Computed values

## ordered Ge0.2Si0.8C (R3m), boron atom occupying a silicon lattice site (site 2 of 4), 1 in 16
GFN1-xTB (tight binding) results
calculated widest gap near the Fermi level: 2.383 eV
calculated gap between filled and empty levels: 0.000 eV